DFT results

compound & space group & theory & mean atomic volume [Å3/atom] \\
\hline
VCu3 & Pmmn & r2SCAN & 11.9 \\